Simulation summary

Within ωB97X-D3(BJ), TS(RuCl4 + SiH2Cl2 → Ru(SiHCl2)Cl3 + HCl, gas-phase silylation) (singlet PES) is found to have a Cl-Si MBO (additional reactant–reactant bond) of 0.14 and a Hirshfeld partial charge summed over the first reactant's atoms of -0.26 e.